{"compound": "Na2Gd2MgSi4O12F2", "space_group": "P21/c, #14", "method": "DFT (r2SCAN)", "rate of change of the top mode's frequency with pressure [cm-1/GPa]": 5.9, "mode gamma of the highest-energy phonon": 0.52, "minimum mode Grüneisen parameter γ_min (ω ≥ 50 cm-1)": 0.2, "bulk modulus (K) [GPa]": 97}